Simulation summary

| formula | space group | case | method | remark | result | experiment |
|---|---|---|---|---|---|---|
| SnSi5 (tin silicide) | P31m | - | PET-OMat-S (machine-learned potential) | - | lowest zone-centre optic mode frequency (negative when imaginary) 79.44 cm-1 | - |
| InSn intermetallic | P6_3/mmc | biaxial ε_∥ = -1%, (11-20) plane | PBE+D3(BJ) | - | lowest zone-centre optic mode frequency (negative when imaginary) 73.14 cm-1 | - |
| Y2S2Se | P-3m1 | - | PET-OMat-S+D3(BJ) (machine-learned potential) | - | lowest zone-centre optic mode frequency (negative when imaginary) -41.74 cm-1 | - |
| Hg2STe | P3m1 | biaxial ε_∥ = -0.5%, (0001) plane | PET-OMat-S (machine-learned potential) | - | lowest zone-centre optic mode frequency (negative when imaginary) 24.72 cm-1 | - |
| CGe4PbSi4 | R3m | - | MACE-MPA-0 (machine-learned potential) | - | lowest zone-centre optic mode frequency (negative when imaginary) 18.99 cm-1 | - |
| WNi2Al intermetallic | Fm-3m | under 16 GPa pressure | DFT (PBEsol) | - | lowest zone-centre optic mode frequency (negative when imaginary) 183.9 cm-1 | - |
| Ge3Si | P-6m2 | +2% [0001] uniaxial strain, lateral dimensions fixed | DFT (LDA) | - | lowest zone-centre optic mode frequency (negative when imaginary) 54.69 cm-1 | - |
| ZrNbTi2Si4 (zirconium niobium titanium silicide) | Pmm2 | - | PET-MAD-S 1.6 (machine-learned potential) | - | lowest zone-centre optic mode frequency (negative when imaginary) -59.03 cm-1 | - |
| TiPtSi (titanium platinum silicide) | Pnma | biaxial ε_∥ = +2%, (010) plane | r2SCAN+rVV10 | - | lowest zone-centre optic mode frequency (negative when imaginary) 75.94 cm-1 | - |
| Y2AlN3 (yttrium aluminum nitride) | P-3m1 | under 3 GPa pressure | DFT (PBE) | - | lowest zone-centre optic mode frequency (negative when imaginary) 123.6 cm-1 | - |
| HfSiO4 | P-6m2 | +2% biaxial strain in the (10-10) plane | DFT (PBEsol) | - | lowest zone-centre optic mode frequency (negative when imaginary) 27.93 cm-1; mean high-frequency relative permittivity 2.267; orientationally averaged refractive index in the long-wavelength limit 1.506 | unstrained HfSiO4 (phase not stated): electronic permittivity 3.8 |
| PdPtI4 | Pc | - | DFT (PBEsol) | - | lowest zone-centre optic mode frequency (negative when imaginary) 32.17 cm-1 | - |
| C2SiSn | P-6m2 | - | DFT (LDA) | - | lowest zone-centre optic mode frequency (negative when imaginary) -163.5 cm-1 | - |
| K2TaNbO6 (potassium tantalum niobium oxide) | Pmm2 | - | DFT (PBEsol) | - | lowest zone-centre optic mode frequency (negative when imaginary) -125.9 cm-1; mean high-frequency relative permittivity 5.716; orientationally averaged refractive index in the long-wavelength limit 2.391 | KTa0.5Nb0.5O3 (alloy): refractive index 2.275 (film, at 488 nm) |
| ThZn4C4 (thorium zinc carbide) | I4/m | - | PET-OMat-S (machine-learned potential) | - | lowest zone-centre optic mode frequency (negative when imaginary) 46.86 cm-1 | - |
| Mn3Pt3Ni2 intermetallic | P4mm | - | SevenNet-0 (machine-learned potential) | not the ground state | lowest zone-centre optic mode frequency (negative when imaginary) 49.41 cm-1 | - |